Task: estimate the DFT-PBEsol result for Ca2 Ge3 Ir1 (P6/mmm, no. 191).
Answer: net magnetization 0.00 μB/atom

Task: estimate the the study of a defect (r2SCAN+rVV10, against HSE06's band edges, with one trapped carrier's self-interaction removed) result for a Se dopant on a Br site in Br1 Lu1 Te1 (Pmmn, no. 59).
Answer: ΔE$_{f}$ of the defect at midgap under optimal growth conditions for its formation 0.49 eV

Q: What does r2SCAN+rVV10 give for B1 Ga1 H4 (F$\bar{4}$3m, no. 216)?
A: The calculated bandgap is 3.73 eV.

Task: estimate the DFT-HSE06 result for B1 P1 (P4$_{2}$/mnm, no. 136).
Answer: calculated bandgap 1.07 eV
In experiments on B1 P1 (F-43m), the band gap is 2.0 eV (298 K).

Task: estimate the r2SCAN+rVV10 result for the (102) surface of Ag2CdGeSe4 (I-4).
Answer: E$_{surf}$ 0.50 J/m2

Task: estimate the DFT-r2SCAN result for Ge1 Th1 (P6$_{3}$/mmc, no. 194).
Answer: ΔE$_{f}$ -0.62 eV atom⁻¹

Task: estimate the r2SCAN+U result for Mo5 O18 W1 Y6 (P2$_{1}$, no. 4).
Answer: ΔE$_{f}$ -2.93 eV atom⁻¹

Task: estimate the r2SCAN+U result for Ca3 H1 Mn4 Na1 O23 Si8 (P1, no. 1).
Answer: cell volume per atom 11.6 Å^3/atom